First-principles data

An In atom (bonded to Ni of the surface) of reacted InCl3 (split into In (on Ni) and 3 × Cl (on Si)) on clean (010) face of orthorhombic NiSi (Pnma, shortest axis b) (coverage 0.89 per nm²) was studied in r2SCAN+rVV10 (remark: the thin slab distorts; the surface is metastable, as it has a lower form; other products may be lower), where its bond length In-Ni (to the surface) equals 2.56 Å and its height above the adsorbate-free surface's top heavy atom equals 2.3 Å.